{"compound": "HfNb₂Mo₈", "space_group": "C2/m", "method": "MACE-MPA-0 (machine-learned potential)", "volume per atom [A^3/atom]": 17}